r2SCAN+rVV10 run on HgIBr in Pmmn finished: hole mass in the heaviest direction = 7.01 mₑ, holes' distance to the next band at their edge = 0.28 eV, electrons' least distance to the next band, among the states near their edge = 1.25 eV, holes' least distance to the next band, among the states near their edge = 0.20 eV, mean electron mass within the layers = 0.22 mₑ